DFT results

When a Cl dopant on a S site (next to 2 Hg and 2 Zn) in monoclinic HgS₃Se₃Zn₅ (Pm) (1 in 6) is calculated with r2SCAN+SOC (remark: doubtful: it includes the strain energy of another functional's geometry), the substitutional energy is 0.9 eV. When a Sn dopant on an In site in cubic Cu₄DyIn (F-43m) (1 in 4) is calculated with HSE (remark: doubtful: the cells may be in different spin or electronic states, so their differences needn't come from the stated change), the DOS near EF (about ±0.4 eV) is 0.568 states/eV per atom, the spin polarization near the Fermi level is -73.68 %, the net spin magnetic moment per cell is 18.9 μ_B and the largest local magnetic moment (spin contribution) is 4.626 μ_B.